Computed values

Formula & System & Method & Shortest Zr-O bond length between adsorbate and surface [Å] & N-H(surf)···Cl hydrogen bond length (shortest, H···Cl) [Å] & Maximum change in Zr–Cl bond length upon adsorption [Å] \\
\hline
GaN(10-10) with one OH on each top Ga and one H on each top N, with adsorbed ZrCl$_{4}$ & not dissociated, surface concentration 1.01E14 cm-2 & r2SCAN+rVV10 & 2.25 & 2.52 & 0.210 \\